Calculated properties

* [ZnCl(H₂O)₅]⁺ cation in water, oct., spin mult. 1: B3LYP-D4/C-PCM with no outer waters Zn–Cl bond length 2.331 Å, min. Zn–water bond length 2.161 Å, longest Zn–O(H2O) bond 2.174 Å
* [ZnCl₄]²⁻ in aqueous solution, tetrahedral, spin multiplicity 1: B3LYP-D4/C-PCM with no outer waters Zn–Cl bond length 2.328 Å